polar orthorhombic ZrO₂ (space group 29) with cation-site Sm at 18.8% and compensating O vacancies on 4.69% of the O sublattice, cell and ions relaxed to zero stress, single Zr₂₆Sm₆O₆₁ SQS cell by r2SCAN+rVV10 (remark: the polar phase is strongly distorted; linear only in small fields) → mean static relative permittivity at constant strain 30.5, long-axis (a) static dielectric constant, strain-clamped 22.9, εb at fixed strain (static) 28.2, static dielectric constant along the polar c axis at fixed strain 40.5
Al₀.₂₅Ga₀.₇₅N with Si₃N₄ films on its polar faces, N vacancy (charge -1; 1.4 Å into the amorphous Si3N4 from the interface at the N face (000-1) of Al0.25Ga0.75N; nearest its centre are Si at 1.0 Å, Si at 1.7 Å and Si at 2.0 Å) in a stack by PBEsol on HSE06 geometries (remark: atoms' shifts narrowly missed their lab check; one small model of the interface) → initial-state N 1s binding energy shift due to the defect, for a single atom 3.2 Å from the defect centre -0.19 eV, initial-state Al 2p binding energy shift due to the defect, for a single atom 3.2 Å from the defect centre -0.37 eV, initial-state N 1s binding energy shift due to the defect, for a single atom 3.3 Å from the defect centre -0.58 eV, initial-state Ga 2p binding energy shift due to the defect, for a single atom 3.4 Å from the defect centre -0.31 eV
clean (0001) facet of Ru, reaction Hf(OtBu)4 → Hf(OtBu)3* + OtBu* (Hf(OtBu)4 = tetrakis(tert-butoxo)hafnium) at a full inhibitor layer of butanal (bound by butanal → C4H7O* + ½ H2; 3.8 per nm²), less one molecule per cell,, supercell area 1.57 nm², p_gas = 10 Pa by transition-state theory on optB88-vdW//r2SCAN+rVV10 (remark: not checked against measurements; an unconfirmed saddle; the inhibitors move aside, over an unknown barrier; the product can fall back, so it assumes a further step that takes 1 s; with estimated vibrations) → log10 of the net rate per site in s⁻¹ at 150 °C, ignoring competing reactions -16.9, log10 of the net rate per site in s⁻¹ at 250 °C, ignoring competing reactions -14.1, log10 of the net rate per site in s⁻¹ at 350 °C, ignoring competing reactions -12.8
tantalum nitride (TaN) (#189), bound O–vacancy pair, with the vacancy on the Ta site,, most stable of the nonequivalent Ta vacancy sites, O with 3 Ta and 6 N neighbors, including vacancy formation, O uptake from H₂O with H₂ evolution, Ta chemical potential set by pure Ta by PBEsol on rescaled r2SCAN geometries (remark: not checked against measurements) → solution energy without ZPE correction 3.46 eV, ΔE_sol (with r2SCAN ZPE correction) 3.28 eV
splitting of chemisorbed CH₃CH₂C into adsorbed CH₃CHC and a hydrogen adatom on Si-terminated NiSi₂(111) by harmonic transition-state theory on r2SCAN+rVV10//rev-vdW-DF2 (remark: the same calculation in rev-vdW-DF2 missed its lab check on barriers) → log10 of the rate constant of the forward reaction in s⁻¹ at 200 °C 6.2, log10 of the rate constant of the forward reaction in s⁻¹ at 300 °C 7.4, log10 of the rate constant of the forward reaction in s⁻¹ at 400 °C 8.3, log10(k_rev/s⁻¹) at 300 °C, per site at unit coverages 5.1
monoclinic zirconia (#14), complex formed by interstitial oxygen and a germanium-for-zirconium substitution (Oᵢ–Ge_Zr), charge +2, on the O site with 3 Zr at 2.05 to 2.16 Å, atom: Zr with 8 O at 2.06 to 2.34 Å, 2.3 Å from the defect by r2SCAN meta-GGA → ground-state Bader charge of Zr 2.68 e, shift in the QTAIM atomic charge of Zr from its value in the defect-free crystal 0.01 e
zinc-blende indium arsenide, hydrogen in an interstitial position (Hᵢ), net charge +1 e by r2SCAN meta-GGA (remark: the host's gap nearly or wholly closes in this functional; rough, as an atom is too loosely held to be harmonic) → bond-stretching force constant k between H and its nearest As neighbor 14.6 eV/Å², bond-stretching force constant k between H and its nearest In neighbor 0.5 eV/Å², bond-stretching force constant between hydrogen and each of its 2nd to 4th closest indium atoms 0.0 eV/Å²
gas-phase reaction Co(MeCp)(chd) + NH3 → Co(NH2)(chd) + MeCpH, chd: 1,3-cyclohexadiene by transition-state theory on r2SCAN-D4//PBE0-D3(BJ) (remark: not checked against measurements; the saddle lies below the separated products; a ground state's spin is unsure; the products need a change of spin; the barrier from the reactants' complex may be much higher) → log10(k′/s⁻¹), with k′ the pseudo-first-order rate constant at 100 Pa co-reactant and 200 °C -16.5, log10(k′/s⁻¹), with k′ the pseudo-first-order rate constant at 100 Pa co-reactant and 300 °C -13.0, log10(k′/s⁻¹), with k′ the pseudo-first-order rate constant at 100 Pa co-reactant and 400 °C -10.6